[r2SCAN+rVV10 shifted to the HSE06 gap] GaZrBr5 (C2/c): calculated onset above band gap = 0.08 eV, onset of direct absorption at 10 per μm = 3.06 eV, direct absorption at 589 nm = 0.00 per μm, efficiency of an ideal solar cell 0.5 μm thick by direct absorption = 8.8 %
[r2SCAN+rVV10] BaNiNpSe3 (Cmcm): plasma frequency = 1.32 eV, rms Fermi velocity = 2.09 ×10⁵ m/s, resistivity times mean free path = 63.0 ×10⁻¹⁶ Ω m², lowest plasma frequency = 0.63 eV, highest plasma frequency = 1.68 eV, resistivity times mean free path along best axis = 38.5 ×10⁻¹⁶ Ω m²
[r2SCAN] K2SrGeO4 (I-4): hole mass (in the ab plane) = 7.6 m_e, hole mass (along c) = 26 m_e
[r2SCAN] LiGeTaO5 (P21/c): bulk modulus = 116 GPa
[r2SCAN] Y2AgGa8 (P4/mmm): resistivity times mean free path along worst axis = 20.3 ×10⁻¹⁶ Ω m²
[r2SCAN] Ca3LaZn4 (P4/mmm): unscreened plasma energy of free electrons = 3.92 eV, least unscreened plasma energy over polarisations = 3.53 eV, lowest plasmon = 9.60 eV, plasmonic quality −ε1/ε2 at 633 nm = 0.34, sunlight absorbed by an opaque piece = 34 %, daylight through a 10 nm film = 31 %
[r2SCAN] ScIrGa4Al (P4/mmm) (remark: metallic, and in good metals electrons carry most of the heat): bulk over shear modulus = 2.16, longitudinal sound speed = 4.84 km/s, transverse sound speed = 2.59 km/s, mean sound speed = 2.90 km/s, Debye temperature = 335 K, minimum lattice thermal conductivity = 0.84 W/(m K)
[r2SCAN] NiGe64 (R-3m): energy of formation = 0.02 eV per atom